* Pb3CdSSe3 [Imm2], sheet, 1 layer: SCAN (remark: doubtful) ionization potential 4.73 eV
* GaAlS3 [R32], Sb substituting for S (site 1 of 2), 1 in 24: CAM-B3LYP computed widest gap near the Fermi level 3.591 eV, computed gap between filled and empty levels 3.591 eV, net spin moment of the cell 1 μB, largest spin moment on one atom 0.425 μB
* zinc-blende BeTe, Fe_Be defect, 1 in every 16 substituted: PBEsol net spin moment of the cell 4 μB, largest spin moment on one atom 3.109 μB
* CGe3Y5 [P63/mcm, #193]: LDA density of states within about 0.4 eV of the Fermi level 0.567 states/eV per atom
* GePt4Si3Ta4 [Pm, #6]: PBEsol density of states within about 0.4 eV of the Fermi level 0.509 states/eV per atom, energy of mixing from TaPtSi and TaPtGe in the Pnma structure -3.289 meV/atom
* intermetallic CaScBi2 [R-3m, #166]: SevenNet-l3i5 (machine-learned potential) bulk modulus 38 GPa
* wolframite-type GaO4Ta [P2/c, #13], Ir_Ta defect, 1 in every 4 substituted: r2SCAN net spin moment of the cell 2 μB, largest spin moment on one atom 0.922 μB
* TaMoS3Te [Imm2], neutral S vacancy (site 2 of 3), 24-atom cell: r2SCAN+rVV10 (remark: doubtful: the cells may differ in a second way, such as a distortion that only some of them made, so their differences needn't come from the stated change) density of states within about 0.4 eV of the Fermi level 0.385 states/eV per atom
* potassium sodium antimonide KNa2Sb [Fm-3m, #225], (110) surface plane, slab thickness = 13.6 Å: HSE06 computed band gap 0.93 eV [experimental value: KNa2Sb (cubic, AlCu2Mn type, Fm-3m): band gap 1.0 eV (p-type)]
* Fe3ZnAl4 [P4/mmm]: r2SCAN (remark: doubtful) lattice constant a 4.042 Å, lattice constant c 6.273 Å
* ScHf5C6 [C2/m]: r2SCAN lattice constant a 5.691 Å, lattice constant b 9.847 Å, lattice constant c 5.682 Å, density 11.17 g/cm³, mean distance to the nearest neighbour 2.307 Å, β of the conventional cell 109.5 °
* B2Rh5Sc2Si [P4/mbm, #127], Ge_Si defect, 1 in every 4 substituted: HSE06 density of states within about 0.4 eV of the Fermi level 0.174 states/eV per atom
* TaIr3Si2 [P4/mmm]: MACE-MPA-0 (machine-learned potential) bulk modulus 316 GPa
* niobium selenide NbSe2 [P63/mmc, #194], Bi_Nb defect (site 2 of 2), 1 in every 12 substituted: GFN1-xTB (tight binding) (remark: doubtful: it relaxed to a cell whose proportions differ from the given one's by over 8%) density of states within about 0.4 eV of the Fermi level 1.040 states/eV per atom
* Mn [Cmcm, #63], neutral B_i defect, 24-atom host supercell, chemical potentials taken from the elemental phases: r2SCAN formation energy 0.45 eV
* palladium selenide Pd3Se4 [C2/m, #12]: rVV10 density of states within about 0.4 eV of the Fermi level 0.466 states/eV per atom
* (010) BGaInP3 surface [Cm, #8], slab thickness = 9.1 Å: PBEsol surface energy 0.68 J/m2
* Mg3Si2 [P4/mbm], neutral Mg interstitial, 40-atom cell: HSEsol density of states within about 0.4 eV of the Fermi level 0.265 states/eV per atom
* intermetallic Ba4CaAl5Sn [P-6m2, #187], Bi_Sn defect, 1 in every 4 substituted: PET-MAD-S 1.6 (machine-learned potential) substitution energy -0.83 eV
* (001) intermetallic Y2Pt surface [Pnma, #62], slab thickness = 4.4 Å: PBEsol work function 2.63 eV
* intermetallic Fe3Ir, (100)-oriented film, ~8 Å thick ({0001} of the parent hexagonal lattice), outermost Fe replaced by Ru: TASK (remark: doubtful) work function 4.70 eV
* zirconium tantalum carbide ZrTa5C6 [P2/m, #10], neutral V_Ta defect (site 3 of 3), 24-atom host supercell, chemical potentials taken from the elemental phases: r2SCAN formation energy 4.69 eV
* CaMgCu4Si2Se6Te2 [Cm]: LAK (remark: doubtful: it includes the strain energy of another functional's geometry) energy of mixing from MgCu2SiSe3Te and CaCu2SiSe3Te in the Cm structure 13.57 meV/atom
* lanthanum rhodium antimonide LaRhSb2 [C2/m, #12], Pd_Rh defect, 1 in every 8 substituted: r2SCAN (remark: doubtful: the cells may differ in a second way, such as a distortion that only some of them made, so their differences needn't come from the stated change) lattice constant a 6.340 Å, lattice constant b 6.471 Å, lattice constant c 10.47 Å, change in volume per atom 1.061 %